DFT results

compound & space group & case & method & remark & result \\
\hline
LiMgSc$_2$Pt$_2$ & P$\bar{1}$, #2 & - & r²SCAN & - & average DOS within approximately ±0.4 eV of the Fermi level 0.581 states/eV per atom; frequency of the highest optical mode at Γ in the computed cell 487.7 cm⁻¹; formation energy referenced to the Cmcm phases of MgScPt and LiScPt 0.573 meV/atom \\
Sc$_2$InAl$_3$N$_6$ & P3m1, #156 & - & r2SCAN+rVV10 & - & mean atomic volume 10.0 Å³ per atom \\
anti-ThCr2Si2-type Er$_2$BiO$_2$ & - & - & HSE06 & - & average DOS within approximately ±0.2 eV of the Fermi level 0.097 states/eV per atom; spin polarization near the Fermi level 0.47 %; largest local spin magnetic moment μ$_{spin}$ 2.966 μB \\
CdSnAsBi & I212121 & - & r2SCAN+SOC & - & mean atomic volume 33.0 Å³ per atom \\
LT-TiPtGe & - & - & HSE06 & - & mean atomic volume 17.4 Å³ per atom \\
In$_2$AlNP$_2$ & P3m1, #156 & - & PET-MAD-S 1.6 (machine-learned potential) & - & min. optical phonon freq. at Γ (imag. as negative) 48.40 cm⁻¹ \\
rock-salt InN & Fm-3m & -1.6% biaxial strain in the (110) plane & PET-OMAD-S (machine-learned potential) & - & min. optical phonon freq. at Γ (imag. as negative) 292.1 cm⁻¹ \\
K$_2$Te$_5$ & C2/m, #12 & - & HSEsol & - & theoretical bandgap energy 0.61 eV \\
SrMo2Si2C & P4/mmm & +3.6% shear strain between [100] and [001] & HSE06 & without LO-TO splitting & ω$_{max}$(Γ) 546 cm⁻¹ \\
ordered Cs$_{1.5}$K$_{0.5}$AuAs$_{0.5}$P$_{0.5}$ & Pm, #6 & under biaxial strain of -1% in the (001) plane & r²SCAN & without LO-TO splitting & ω$_{max}$(Γ) 291 cm⁻¹ \\
ordered Mg$_{0.5}$Hg$_{0.5}$Se$_{0.25}$Te$_{0.75}$ & P3m1, #156 & fixed Cd$_2$Hg$_2$SeTe$_3$ cell & HSE06 & - & theoretical bandgap energy 0.50 eV \\
MgAgF4 & P21/c & - & PBEsol+SOC & - & average DOS within approximately ±0.4 eV of the Fermi level 0.343 states/eV per atom \\
cubic perovskite BaNbO3 & Pm-3m & - & mBEEF & - & average DOS within approximately ±0.2 eV of the Fermi level 0.257 states/eV per atom \\
MgSc$_2$Hf & P4/mmm, #123 & - & PBEsol & - & ΔH$_f$ -0.03 eV per atom \\
Fr2AgBiBr6 & Fm-3m & - & PBEsol & - & frequency of the highest optical mode at Γ in the computed cell 172.3 cm⁻¹; VRH Poisson's ratio 0.337; longitudinal sound speed in the polycrystalline material 2.614 km s⁻¹; polycrystalline shear wave velocity 1.296 km s⁻¹; elastic-constant Debye temperature T$_D$ 132.1 K \\
Mg2HgZn2O5 & R3m & at 3 GPa & HSEsol & - & theoretical bandgap energy 1.12 eV \\